First-principles data

Task: estimate the HSE06 on r2SCAN geometries result for an O atom (bonded to 1 In, 1 Ga and 1 Zn; 2.32 Å from the defect) at an O vacancy with one H 2.1 Å away (charge -1; as H on metal; the missing O was bonded to 2 Ga and 1 Zn; the metals nearest to the vacant site are Ga at 1.4 Å, Ga at 1.4 Å, Zn at 1.9 Å, Ga at 3.8 Å and In at 3.8 Å) in amorphous InGaZnO$_4$ with a low mass density of 5.24 g cm⁻³ (remark: such values missed their lab check; a learned potential made the glass; metals trap two of the electrons, and in HSE06 such forms are almost never as stable as charge +1).
Answer: quadrupole coupling C_Q of ¹⁷O -7.40 MHz

Task: estimate the HSE06 on r2SCAN geometries result for an O atom (bonded to 3 In; 2.83 Å from the defect) at interstitial H (charge -1; as a hydroxyl; nearest metals In at 2.5 Å, In at 2.6 Å, In at 2.8 Å, In at 2.9 Å and In at 3.0 Å) in non-crystalline In$_2$O$_3$ (remark: such values missed their lab check; a learned potential made the glass; it may ionize in a larger cell; metals trap two of the electrons, and in HSE06 such forms are almost never as stable as charge +1; includes a lasting rearrangement of the glass).
Answer: quadrupole coupling C_Q of ¹⁷O 4.05 MHz

Q: What does r2SCAN with semicore states give for an O atom (bonded to 2 Ga and 1 Zn at 1.82 to 2.06 Å) in amorphous GaZnO_x (Ga/Zn = 1/1) (defect-free, melt-quenched sample 3) (remark: such values missed their lab check; a learned potential made the glass)?
A: The quadrupole coupling C_Q of ¹⁷O is 5.38 MHz.

Q: What does HSE06 on r2SCAN geometries give for an O atom (neighbours Zn at 1.93 Å (which has 2 O), Zn at 1.95 Å (4 O), Zn at 1.98 Å (4 O), Zn at 2.04 Å (4 O); 2.88 Å from the defect) at an O vacancy holding one H (charge -1; as H on metal; the missing O was bonded to 1 Ga and 3 Zn; nearest metals Zn at 1.5 Å, Ga at 1.7 Å, Zn at 2.0 Å, Zn at 2.3 Å and Ga at 3.4 Å) in amorphous indium gallium zinc oxide with an atomic ratio of In:Ga:Zn = 1:3:6 (remark: such values missed their lab check; a learned potential made the glass; metals trap two of the electrons, and in HSE06 such forms are almost never as stable as charge +1)?
A: The quadrupole coupling C_Q of ¹⁷O is -2.67 MHz and the field-gradient asymmetry η is 0.61.

Q: What does HSE06 on r2SCAN geometries give for an O atom (bonded to 3 Ga; 2.80 Å from the defect) at an O vacancy holding one H (charge +1; as H on metal; the missing O was bonded to 3 Ga; nearest metals Ga at 1.8 Å, Ga at 2.0 Å, Ga at 2.5 Å, Ga at 3.4 Å and In at 3.6 Å) in amorphous In-Ga-Zn oxide (In:Ga:Zn = 1:4:1) (remark: such values missed their lab check; a learned potential made the glass)?
A: The quadrupole coupling C_Q of ¹⁷O is 5.39 MHz.

Q: What does HSE06 on r2SCAN geometries give for an O atom (bonded to 4 Zn; 2.65 Å from the defect) at an O vacancy holding one H (charge -1; as H on metal; the missing O was bonded to 2 In and 2 Zn; nearest metals Zn at 1.5 Å, In at 1.7 Å, Zn at 2.1 Å, In at 2.5 Å and In at 3.5 Å) in amorphous indium gallium zinc oxide with an atomic ratio of In:Ga:Zn = 2:1:3 (remark: such values missed their lab check; a learned potential made the glass; it may ionize in a larger cell; metals trap two of the electrons, and in HSE06 such forms are almost never as stable as charge +1; the sign means little, as η is near 1)?
A: The quadrupole coupling C_Q of ¹⁷O is 1.26 MHz.

Task: estimate the DFT (r2SCAN) result for an O atom (bonded to 3 Ga; 3.01 Å from the defect) at interstitial H (charge -1; as a hydroxyl; nearest metals Ga at 2.4 Å, Ga at 2.6 Å, Zn at 2.7 Å, Ga at 3.0 Å and Ga at 3.2 Å) in amorphous Ga-Zn oxide (Ga:Zn = 5:1) (remark: such values missed their lab check; a learned potential made the glass; metals trap two of the electrons; includes a lasting rearrangement of the glass).
Answer: quadrupole coupling C_Q of ¹⁷O 5.04 MHz and field-gradient asymmetry η 0.11

Task: estimate the LAK on r2SCAN geometries result for an O atom (bonded to 1 In and 2 Ga at 1.83 to 2.13 Å) in amorphous InGaO_x (In/Ga = 1/1) (defect-free, melt-quenched sample 6) (remark: such values missed their lab check; a learned potential made the glass).
Answer: quadrupole coupling C_Q of ¹⁷O 3.79 MHz

Task: estimate the DFT (r2SCAN) result for an O atom (bonded to 1 In, 2 Ga and 1 Zn; 3.39 Å from the defect) at an O vacancy with one H 2.6 Å away (charge -1; as H on metal; the missing O was bonded to 3 In and 1 Zn; the metals nearest to the vacant site are Ga at 1.7 Å, In at 1.7 Å, In at 2.5 Å, In at 2.9 Å and Zn at 3.2 Å) in amorphous indium gallium zinc oxide with an atomic ratio of In:Ga:Zn = 4:1:1 (remark: such values missed their lab check; a learned potential made the glass; metals trap two of the electrons, and in HSE06 such forms are almost never as stable as charge +1).
Answer: quadrupole coupling C_Q of ¹⁷O 1.58 MHz and field-gradient asymmetry η 0.14

Q: What does HSE06 on r2SCAN geometries give for an O atom (bonded to 2 Ga; to 1 In and 2 Ga without the defect; 1.99 Å from the defect) at interstitial H (charge -1; as a hydroxyl; nearest metals Zn at 2.5 Å, Ga at 2.5 Å, Ga at 2.6 Å, Zn at 2.9 Å and Ga at 3.1 Å) in amorphous In-Ga-Zn oxide (In:Ga:Zn = 1:2:1) (remark: such values missed their lab check; a learned potential made the glass; it may ionize in a larger cell; metals trap two of the electrons, and in HSE06 such forms are almost never as stable as charge +1; includes a lasting rearrangement of the glass)?
A: The quadrupole coupling C_Q of ¹⁷O is -6.25 MHz.

Q: What does LAK on r2SCAN geometries give for an O atom (bonded to 1 In and 2 Ga; 3.26 Å from the defect) at interstitial H (charge -1; as a hydroxyl; nearest metals In at 2.5 Å, In at 2.5 Å, In at 2.6 Å, In at 2.8 Å and In at 3.2 Å) in amorphous InGaO_x (In/Ga = 3/1) (remark: such values missed their lab check; a learned potential made the glass; metals trap two of the electrons, and in HSE06 such forms are almost never as stable as charge +1; includes a lasting rearrangement of the glass)?
A: The quadrupole coupling C_Q of ¹⁷O is 5.88 MHz.

Task: estimate the DFT (r2SCAN) result for an O atom (bonded to 2 In and 2 Zn; 2.81 Å from the defect) at an O vacancy holding one H (charge -1; as H on metal; the missing O was bonded to 5 Zn; nearest metals Zn at 1.8 Å, Zn at 1.9 Å, Zn at 2.1 Å, Zn at 2.2 Å and Zn at 2.3 Å) in amorphous InZnO_x (In/Zn = 1/2) (remark: such values missed their lab check; a learned potential made the glass; it may ionize in a larger cell; metals trap two of the electrons, and in HSE06 such forms are almost never as stable as charge +1).
Answer: quadrupole coupling C_Q of ¹⁷O -1.46 MHz and field-gradient asymmetry η 0.84

Task: estimate the DFT (r2SCAN) result for an O atom (bonded to 3 In and 1 Zn; 3.06 Å from the defect) at an O vacancy holding two H (charge 0; as two H on metals; the missing O was bonded to 1 In, 1 Ga and 2 Zn; nearest metals Ga at 1.6 Å, Zn at 1.9 Å, In at 2.5 Å, Zn at 2.7 Å and Zn at 3.4 Å) in amorphous In-Ga-Zn oxide (In:Ga:Zn = 4:2:3) (remark: such values missed their lab check; a learned potential made the glass; the sign means little, as η is near 1).
Answer: quadrupole coupling C_Q of ¹⁷O 2.28 MHz and field-gradient asymmetry η 0.96

Task: estimate the HSE06 on r2SCAN geometries result for an O atom (bonded to 3 In and 1 Ga; 3.71 Å from the defect) at an O vacancy holding one H (charge -1; as H on metal; the missing O was bonded to 2 In and 1 Ga; nearest metals Ga at 1.8 Å, In at 2.0 Å, In at 2.4 Å, In at 3.4 Å and In at 3.5 Å) in amorphous InGaO_x (In/Ga = 2/1) (remark: such values missed their lab check; a learned potential made the glass; it may ionize in a larger cell; metals trap two of the electrons, and in HSE06 such forms are almost never as stable as charge +1; includes a lasting rearrangement of the glass; the sign means little, as η is near 1).
Answer: quadrupole coupling C_Q of ¹⁷O -0.96 MHz

Task: estimate the r2SCAN with semicore states result for an O atom (bonded to 1 In, 2 Ga and 1 Zn at 1.95 to 2.18 Å) in amorphous indium gallium zinc oxide with an atomic ratio of In:Ga:Zn = 3:2:1 (defect-free, melt-quenched sample 3) (remark: such values missed their lab check; a learned potential made the glass).
Answer: quadrupole coupling C_Q of ¹⁷O -3.23 MHz

Task: estimate the DFT (r2SCAN) result for an O atom (bonded to 3 In and 1 Zn; 2.66 Å from the defect) at interstitial H (charge +1; as a hydroxyl; nearest metals Zn at 2.4 Å, In at 2.6 Å, In at 2.7 Å, Zn at 2.9 Å and Zn at 3.0 Å) in amorphous indium gallium zinc oxide with an atomic ratio of In:Ga:Zn = 1:1:2 (remark: such values missed their lab check; a learned potential made the glass).
Answer: quadrupole coupling C_Q of ¹⁷O 2.49 MHz and field-gradient asymmetry η 0.31

Task: estimate the HSE06 on r2SCAN geometries result for an O atom (bonded to 2 In and 1 Ga; 3.36 Å from the defect) at an O vacancy (charge 0; the missing O was bonded to 2 In and 2 Ga; nearest metals Ga at 1.6 Å, In at 2.0 Å, In at 2.2 Å, Ga at 2.2 Å and Zn at 3.5 Å) in amorphous indium gallium zinc oxide with an atomic ratio of In:Ga:Zn = 2:3:1 (remark: such values missed their lab check; a learned potential made the glass).
Answer: quadrupole coupling C_Q of ¹⁷O 4.96 MHz

Q: What does HSE06 on r2SCAN geometries give for an O atom (bonded to 1 In and 2 Ga; 2.43 Å from the defect) at an O vacancy holding one H (charge +1; as H on metal; the missing O was bonded to 1 In and 3 Ga; nearest metals Ga at 1.9 Å, Ga at 1.9 Å, Ga at 2.2 Å, In at 2.3 Å and Ga at 3.4 Å) in amorphous In-Ga oxide (In:Ga = 1:2) (remark: such values missed their lab check; a learned potential made the glass)?
A: The quadrupole coupling C_Q of ¹⁷O is 5.73 MHz.

Task: estimate the DFT (r2SCAN) result for an O atom (bonded to 1 Ga and 2 Zn; 2.81 Å from the defect) at interstitial H (charge -1; as H on metal; nearest metals Zn at 1.7 Å, Zn at 1.7 Å, Zn at 2.6 Å, Ga at 2.7 Å and Zn at 2.7 Å) in amorphous GaZnO_x (Ga/Zn = 1/2) (remark: such values missed their lab check; a learned potential made the glass; usually not the lowest form at this charge).
Answer: quadrupole coupling C_Q of ¹⁷O 5.40 MHz and field-gradient asymmetry η 0.38

Q: What does LAK on r2SCAN geometries give for an O atom (bonded to 3 Ga; 1.84 Å from the defect) at an O vacancy holding two H (charge +2; as one H on metal and a hydroxyl; the missing O was bonded to 3 Ga; nearest metals Ga at 1.9 Å, Ga at 2.3 Å, Ga at 2.5 Å, Ga at 2.7 Å and Ga at 2.9 Å) in non-crystalline Ga$_2$O$_3$ (remark: such values missed their lab check; a learned potential made the glass)?
A: The quadrupole coupling C_Q of ¹⁷O is 4.02 MHz.

Task: estimate the HSE06 on r2SCAN geometries result for an O atom (bonded to 3 Ga; 3.07 Å from the defect) at an O vacancy holding one H (charge -1; as H on metal; the missing O was bonded to 3 Ga; nearest metals Ga at 1.6 Å, Ga at 1.8 Å, Ga at 2.5 Å, Ga at 3.4 Å and Ga at 3.6 Å) in amorphous InGaO_x (In/Ga = 1/5) (remark: such values missed their lab check; a learned potential made the glass; metals trap two of the electrons, and in HSE06 such forms are almost never as stable as charge +1).
Answer: quadrupole coupling C_Q of ¹⁷O 5.22 MHz

Task: estimate the DFT (r2SCAN) result for an O atom (bonded to 1 Ga and 2 Zn; 3.39 Å from the defect) at interstitial H (charge -1; as a hydroxyl; nearest metals Zn at 2.2 Å, Zn at 2.5 Å, Ga at 2.5 Å, Ga at 2.7 Å and Ga at 2.7 Å) in amorphous Ga-Zn oxide (Ga:Zn = 2:1) (remark: such values missed their lab check; a learned potential made the glass; the structure isn't a minimum in HSE06; metals trap two of the electrons; includes a lasting rearrangement of the glass).
Answer: quadrupole coupling C_Q of ¹⁷O 5.79 MHz and field-gradient asymmetry η 0.77

Q: What does r2SCAN with semicore states give for an O atom (bonded to 2 In and 2 Zn at 2.00 to 2.21 Å) in amorphous In-Zn oxide (In:Zn = 1:1) (defect-free, quenched sample 7) (remark: such values missed their lab check; a learned potential made the glass)?
A: The quadrupole coupling C_Q of ¹⁷O is 3.73 MHz.

Task: estimate the r2SCAN with semicore states result for an O atom (bonded to 4 In at 2.15 to 2.24 Å) in amorphous In-Ga-Zn oxide (In:Ga:Zn = 10:1:1) (defect-free, quenched sample 5) (remark: such values missed their lab check; a learned potential made the glass).
Answer: quadrupole coupling C_Q of ¹⁷O -1.19 MHz

Task: estimate the DFT (r2SCAN) result for an O atom (bonded to 2 In and 1 Zn; 2.65 Å from the defect) at an O vacancy holding two H (charge +2; as one H on metal and a hydroxyl; the missing O was bonded to 3 In; nearest metals In at 2.0 Å, In at 2.3 Å, In at 2.7 Å, Zn at 2.8 Å and In at 3.5 Å) in amorphous InZnO_x (In/Zn = 5/1) (remark: such values missed their lab check; a learned potential made the glass).
Answer: quadrupole coupling C_Q of ¹⁷O 5.52 MHz and field-gradient asymmetry η 0.57

Q: What does LAK on r2SCAN geometries give for an O atom (bonded to 1 In and 3 Zn at 1.95 to 2.28 Å) (the lower in coupling of 2 such) in amorphous InZnO_x (In/Zn = 1/3) (defect-free, melt-quenched sample 5) (remark: such values missed their lab check; a learned potential made the glass)?
A: The quadrupole coupling C_Q of ¹⁷O is 2.68 MHz.

Q: What does LAK on r2SCAN geometries give for an O atom (of a hydroxyl; neighbours Ga at 1.86 Å (which has 4 O), Zn at 2.07 Å (5 O); H at 0.969 Å; 0.97 Å from the defect) at interstitial H (charge -1; as a hydroxyl; nearest metals Ga at 2.3 Å, Zn at 2.5 Å, Zn at 3.0 Å, In at 3.2 Å and Zn at 3.4 Å) in amorphous indium gallium zinc oxide with an atomic ratio of In:Ga:Zn = 1:3:2 (remark: such values missed their lab check; a learned potential made the glass; metals trap two of the electrons, and in HSE06 such forms are almost never as stable as charge +1)?
A: The quadrupole coupling C_Q of ¹⁷O is 7.47 MHz and the field-gradient asymmetry η is 0.89.

Q: What does LAK on r2SCAN geometries give for an O atom (bonded to 1 In and 3 Zn at 1.96 to 2.16 Å) in amorphous In-Zn oxide (In:Zn = 1:5) (defect-free, quenched sample 4) (remark: such values missed their lab check; a learned potential made the glass)?
A: The quadrupole coupling C_Q of ¹⁷O is -3.13 MHz.

Task: estimate the r2SCAN with semicore states result for an O atom (bonded to 4 Zn at 1.90 to 2.06 Å) in amorphous GaZnO_x (Ga/Zn = 1/5) (defect-free, melt-quenched sample 3) (remark: such values missed their lab check; a learned potential made the glass).
Answer: quadrupole coupling C_Q of ¹⁷O 2.22 MHz

Q: What does HSE06 on r2SCAN geometries give for an O atom (neighbours Zn at 1.95 Å (which has 4 O), Zn at 1.98 Å (4 O), In at 2.13 Å (5 O), Zn at 2.21 Å (4 O); 2.35 Å from the defect) at an O vacancy (charge +2; the missing O was bonded to 2 In and 2 Zn; nearest metals In at 2.2 Å, Zn at 2.5 Å, Zn at 2.5 Å, Zn at 2.9 Å and Zn at 3.2 Å) in amorphous In-Ga-Zn oxide (In:Ga:Zn = 5:1:6) (remark: such values missed their lab check; a learned potential made the glass; includes a lasting rearrangement of the glass)?
A: The quadrupole coupling C_Q of ¹⁷O is 2.22 MHz and the field-gradient asymmetry η is 0.65.

Q: What does LAK on r2SCAN geometries give for an O atom (bonded to 2 In and 1 Zn at 1.91 to 2.15 Å) in amorphous indium gallium zinc oxide with an atomic ratio of In:Ga:Zn = 2:1:2 (defect-free, melt-quenched sample 7) (remark: such values missed their lab check; a learned potential made the glass)?
A: The quadrupole coupling C_Q of ¹⁷O is -4.90 MHz.

Q: What does LAK on r2SCAN geometries give for an O atom (bonded to 1 In, 1 Ga and 1 Zn; to 1 In and 2 Ga without the defect; 3.69 Å from the defect) at interstitial H (charge +1; as a hydroxyl; nearest metals In at 2.7 Å, Zn at 2.9 Å, In at 3.0 Å, Zn at 3.0 Å and In at 3.0 Å) in amorphous indium gallium zinc oxide with an atomic ratio of In:Ga:Zn = 2:2:1 (remark: such values missed their lab check; a learned potential made the glass; includes a lasting rearrangement of the glass)?
A: The quadrupole coupling C_Q of ¹⁷O is 4.52 MHz.